Computed values

## tetragonal Mo3B2 (P4/mbm, tetragonal), dilute Zr solute
r²SCAN results
E_sol(Zr): -0.63 eV
zirconium solution energy E_sol at saturation: 0.46 eV
Zr solute misfit volume ΔV: 4.7 Å3